Calculated properties

excess carbon atom in a-Ti42C17N41, mean over cells, at the highest saddle of the easiest endless path; DFT (r2SCAN) (remark: a learned potential made the glass); shortest C–host distance 1.59 Å; first-shell coordination number of C 5